Computed values

amorphous Al2O3 with 7.2 OH per 100 Å² of surface, reaction O-H* + Si(nPr)Cl3 → O-Si(nPr)Cl2* + HCl (Si(nPr)Cl3 = trichloro(propyl)silane), 1.11 nm² surface unit cell; HSE06-D3(BJ)//r²SCAN+rVV10 (remark: r2SCAN+rVV10 missed its lab check on barriers; a lower path may exist; an adduct forms first, over the path's highest saddle; one patch of a glass that a learned potential made; the slab has a lower form); transition-state energy of an earlier step on adsorption (relative to the separated reactants): -0.66 eV